DFT results

orthorhombic Ga₄CoSr (Pmma)
functional: isotropic Eliashberg theory in r2SCAN
superconducting transition temperature from isotropic Eliashberg theory: 0.5 K